DFT results

Mg4Rh8Al3Si in No. 221 by r2SCAN+rVV10 (remark: doubtful) => density of states within about 0.4 eV of the Fermi level 0.244 states/eV per atom
LaMnNP in P4/nmm, spins alternating (110) planes by TM => density of states within about 0.4 eV of the Fermi level 0.499 states/eV per atom, largest spin moment on one atom 0.792 μB
C24H12Cl4N4O2S8 in P-1 by rVV10 => density of states within about 0.4 eV of the Fermi level 0.081 states/eV per atom
VO2 in No. 60 by PBEsol => density of states within about 0.4 eV of the Fermi level 0.490 states/eV per atom, spin polarisation near the Fermi level 86.52 %
TaNb2SiC4 in P3m1, P3m1 order with 20% unlike pairs by BEEF-vdW => density of states within about 0.4 eV of the Fermi level 0.429 states/eV per atom
In12C2P3N in No. 1 by HSE03 => density of states within about 0.4 eV of the Fermi level 0.231 states/eV per atom
U2Fe3Sn in No. 194 by BEEF-vdW (remark: doubtful) => density of states within about 0.4 eV of the Fermi level 1.676 states/eV per atom, spin polarisation near the Fermi level -34.55 %, largest spin moment on one atom 1.539 μB
Sn5S7 in No. 164, +0.8% biaxial strain in the (0001) plane by r2SCAN+rVV10 => density of states within about 0.4 eV of the Fermi level 0.347 states/eV per atom, mean in-plane stress, positive in tension 0.715 GPa